Computed values

## Ag3 In1 Ni2 (P6̄m2, hexagonal), biaxially strained by -1% in the (0001) plane
DFT-r2SCAN results
N(E) within ~0.2 eV of E_F: 0.583 states/eV per atom
average in-plane stress (tensile positive): -1.969 GPa

## β-indium monoselenide (P6₃/mmc, hexagonal), (0001)-plane biaxial strain: +1.6%, cell clamped out of plane
PBE+D3(BJ) results
strain energy per atom: 3.697 meV atom⁻¹
average in-plane stress (tensile positive): 1.230 GPa